## CsMgZn3As3 [Pmm2]
HSE06 results
electron band mass: 0.22 mₑ

## PbF3 [I4/mmm]
PBEsol results
electron band mass: 0.42 mₑ

## Na4C4PN3 [Fmm2]
r2SCAN results
electron band mass: 1.58 mₑ

## HfSe2 [Pca2_1]
rev-vdW-DF2 results
electron band mass: 0.67 mₑ